corundum (aluminium oxide), Ruᵢ, charge +1, spin 1/2, about Ci symmetry, nucleus: Al with 6 O at 1.81 to 2.13 Å and 1 Ru at 2.24 Å, 2.24 Å from the atom with the most spin, mean of 2 alike; HSE (remark: the isotropic part lacks core polarization); isotropic ²⁷Al HFCC -14.2 MHz; ²⁷Al anisotropic hyperfine constant b (A∥ = a + 2b) 0.99 MHz
aluminium nitride (AlN), Pd(Al), charge -1, spin 1, about Cs symmetry, nucleus: Al with 4 N at 1.81 to 1.90 Å, 3.16 Å from the atom with the most spin, mean of 2 alike; r2SCAN on HSE06 geometries (remark: the isotropic part lacks core polarization); isotropic ²⁷Al HFCC 2.25 MHz; ²⁷Al anisotropic hyperfine constant b (A∥ = a + 2b) 0.60 MHz